| formula | system | theory | remark | initial-state Zn 1s binding-energy shift (relative to its element's mean in the defect-free film) [eV] | initial-state Zn 1s binding-energy shift (relative to the same atom without the defect) [eV] |
|---|---|---|---|---|---|
| amorphous InGaZnO4 cooled from the melt at 270 K/ps | Zn atom (bonded to 4 O; 3.28 Å from the defect) at interstitial H (charge -1; as H on metal; nearest metals In at 1.8 Å, In at 2.8 Å, Zn at 3.1 Å, Ga at 3.1 Å and Zn at 3.3 Å) | r²SCAN | not checked against measurements; a learned potential made the glass; usually not the lowest form at this charge; without the cell's charged background, about 0.2 eV higher per unit of positive charge; with the core hole its sign may differ | -0.75 | -0.01 |